| Compound | Space group | Case | Method | Remark | Result |
|---|---|---|---|---|---|
| wurtzite gallium nitride | - | point defect Wᵢ, overall spin moment 0 μB when the defect charge is +6, 1 μB when it is +5, metastable arrangement when it is +5 | HISS | the same atoms are lower as another defect; an unsure charge correction; this method missed its lab check | E(+5/+6) - E_VBM 0.58 eV; E_CBM - E(+5/+6) 3.48 eV |
| c-boron nitride | - | point defect Cl_N | r2SCAN with HSE06 band edges | the host's gap may be too narrow | E(0/+1) - E_VBM 5.18 eV; E_CBM - E(0/+1) 0.61 eV |
| α-germanium telluride | R3m | point defect Ta_Ge | r2SCAN+rVV10 with HSE06 band edges | spin-orbit coupling matters here, and is left out; less sure for a partly filled d or f shell; this method missed its lab check | E(-1/+1) - E_VBM 0.50 eV; E_CBM - E(-1/+1) 0.22 eV |
| c-boron arsenide | - | point defect As_B, lowest-energy configuration for each charge state | DD-r2SCAN | not checked against measurements | E(+1/+2) - E_VBM 0.77 eV; shift per unit pressure of the (+2/+1) defect level measured from the valence band edge, ET − EV 4 meV/GPa; pressure coefficient of EC − ε(+2/+1) -10 meV/GPa |
| ordered Hf₀.₅Zr₀.₅O₂ | P2₁ | point defect W_Hf, ordered alloy | HSE06 | spin-orbit coupling matters here, and is left out; less sure for a partly filled d or f shell; a charge may not be stable; the host's gap may be too narrow | E(-2/-1) - E_VBM 5.01 eV; E_CBM - E(-2/-1) 0.74 eV; E(-3/-2) - E_VBM 5.04 eV; E_CBM - E(-3/-2) 0.71 eV; E(-4/-3) - E_VBM 5.16 eV; E_CBM - E(-4/-3) 0.58 eV |
| alpha-alumina | - | point defect Se_O, overall spin moment 1 μB when the defect charge is +3, 0 μB when it is +2, metastable arrangement when it is +3 | DD-r2SCAN | one charge is never the lowest (negative U) | E(+2/+3) - E_VBM 2.13 eV; E_CBM - E(+2/+3) 8.02 eV |
| Ag substituting for Mo in free-standing monolayer 2H-MoS₂ | - | - | r2SCAN+rVV10 with spin–orbit coupling | such values missed their lab check | E(0/+1) - E_VBM 0.25 eV; E_CBM - E(0/+1) 1.48 eV; ε(+1/0) vs. vacuum -5.88 eV; E(-1/0) - E_VBM 1.22 eV; E_CBM - E(-1/0) 0.51 eV; ε(0/-1) vs. vacuum -4.90 eV |
| alpha-tellurium dioxide | P4₁2₁2 | point defect Nᵢ | DD-RSH-CAM | a lower state may be missing; the host's gap may be too wide; this method missed its lab check | E(0/+3) - E_VBM 2.02 eV; E_CBM - E(0/+3) 2.91 eV |
| O interstitial in amorphous Ga-Zn-O (Ga:Zn = 5:1) | - | at a site where it rests at charge 0 as a peroxide ion, with O bonded to Ga at 1.89 Å, and O bonded to Ga at 1.93 Å, Ga at 1.96 Å | r2SCAN | a learned potential made the glass; not checked against measurements, and a related check on crystals missed; one site in one model | E(-2/0) - E_VBM 1.07 eV |
| beta-molybdenum disilicide | - | point defect Hᵢ | DD-RSH-CAM + a hydrogenic model with r2SCAN's band mass | an unsure finite-size correction; this method missed its lab check | E(0/+1) - E_VBM 0.36 eV; E_CBM - E(0/+1) 0.00 eV |
| IGZO | P2/m | V_O–V_Ga complex, with an ordered cation distribution, O site with local environment 2 Ga + 2 Zn, mean neighbour distance 2.03 Å, net spin moment 1 μB when the charge is +2 and 2 μB when it is +1, in a metastable geometry when it is +1 | DD-r2SCAN | one charge is never the lowest (negative U) | E(+1/+2) - E_VBM 3.62 eV; E_CBM - E(+1/+2) 0.46 eV |
| beta-silicon nitride | - | point defect As_N, N site, CN = 3 (Si), d_avg = 1.74 Å, M = 1 μB (q = +1), 0 μB (q = 0), metastable at q = +1 | r2SCAN | one charge is never the lowest (negative U); this method missed its lab check | E(0/+1) - E_VBM 0.32 eV; E_CBM - E(0/+1) 4.67 eV |
| Hf_W–V_Se complex in free-standing monolayer 2H-WSe₂ | - | - | dielectric-dependent range-separated hybrid r2SCAN | such values missed their lab check | E(0/+1) - E_VBM 0.13 eV; E_CBM - E(0/+1) 2.45 eV; ε(+1/0) vs. vacuum -5.64 eV; E(-1/0) - E_VBM 0.92 eV; E_CBM - E(-1/0) 1.66 eV; ε(0/-1) vs. vacuum -4.85 eV |
| Zr-site Re in free-standing 1T-ZrS₂ single layer | - | - | r2SCAN+rVV10 with spin–orbit coupling | such values missed their lab check | E(-1/0) - E_VBM 1.48 eV; E_CBM - E(-1/0) 0.01 eV; ε(0/-1) vs. vacuum -5.28 eV; E(-2/-1) - E_VBM 1.86 eV; E_CBM - E(-2/-1) -0.36 eV; ε(-1/-2) vs. vacuum -4.90 eV |
| zinc blende ZnSe | - | point defect Si_Zn | DD-RSH-CAM | - | E(0/+2) - E_VBM 2.17 eV; E_CBM - E(0/+2) 0.91 eV |
| α-arsenic triselenide | - | point defect Wᵢ | DD-RSH-CAM | a lower state may be missing; spin-orbit coupling matters here, and is left out; less sure for a partly filled d or f shell; a charge may not be stable; this method missed its lab check | E(+2/+3) - E_VBM 0.64 eV; E_CBM - E(+2/+3) 1.55 eV; E(+1/+2) - E_VBM 0.70 eV; E_CBM - E(+1/+2) 1.48 eV |
| monoclinic hafnium oxide | - | point defect Se_O, on O bonded to 3 Hf at 2.08 Å on average, magnetization 1 μB per cell at charge +1 and 0 μB per cell at charge 0 | HSE06 | it has rearranged away from the named sites; one charge is never the lowest (negative U) | E(0/+1) - E_VBM 1.98 eV; E_CBM - E(0/+1) 3.74 eV |
| 4H-SiC | P63mc | interstitial H next to interstitial H, in its lowest form at each charge | r2SCAN | the pair may not be bound; not checked against measurements | E(0/+2) - E_VBM 0.43 eV; shift per unit pressure of the (+2/0) defect level measured from the valence band edge, ET − EV -6 meV/GPa; pressure coefficient of EC − ε(+2/0) 8 meV/GPa |
| 2H-molybdenum diselenide | P6₃/mmc | point defect Asᵢ | DD-RSH-CAM | a lower state may be missing; may be too deep; this method missed its lab check | E(-1/0) - E_VBM 0.44 eV; E_CBM - E(-1/0) 0.94 eV |
| Sn-site Pb in free-standing 1T-SnS₂ single layer | - | - | dielectric-dependent range-separated hybrid r2SCAN | such values missed their lab check | E(-1/0) - E_VBM 2.62 eV; E_CBM - E(-1/0) 0.97 eV; ε(0/-1) vs. vacuum -5.41 eV; E(-2/-1) - E_VBM 3.24 eV; E_CBM - E(-2/-1) 0.35 eV; ε(-1/-2) vs. vacuum -4.79 eV |
| adsorbed H atom on suspended monolayer SnSe with the puckered, black-phosphorus-like structure | - | - | r2SCAN+rVV10 with spin–orbit coupling | one charge is never the lowest in HSE06 (negative U); such values missed their lab check | E(0/+1) - E_VBM 0.70 eV; E_CBM - E(0/+1) 0.60 eV; ε(+1/0) vs. vacuum -3.94 eV; E(-1/0) - E_VBM 0.59 eV; E_CBM - E(-1/0) 0.71 eV; ε(0/-1) vs. vacuum -4.06 eV |
| N on O's site in amorphous In-Zn oxide (In:Zn = 1:1) | - | at an O site originally bonded to In at 2.08 Å, In at 2.09 Å, In at 2.26 Å, In at 2.33 Å | HSE06 | a learned potential made the glass; not checked against measurements, and a related check on crystals missed; one site in one model; includes a lasting rearrangement of the glass | E(-1/+1) - E_VBM 1.28 eV |
| Cl adatom defect on a suspended 1T-HfSe₂ monolayer | - | - | HSE06 | depends on the cell's size; one charge is never the lowest in HSE06 (negative U); such values missed their lab check | E(0/+1) - E_VBM 0.46 eV; E_CBM - E(0/+1) 0.90 eV; ε(+1/0) vs. vacuum -5.68 eV |
| C substituting for O in free-standing monolayer SnO | - | - | r2SCAN+rVV10 with spin–orbit coupling | such values missed their lab check | E(+1/+2) - E_VBM 0.24 eV; E_CBM - E(+1/+2) 3.17 eV; ε(+2/+1) vs. vacuum -5.62 eV; E(0/+1) - E_VBM 0.76 eV; E_CBM - E(0/+1) 2.65 eV; ε(+1/0) vs. vacuum -5.10 eV |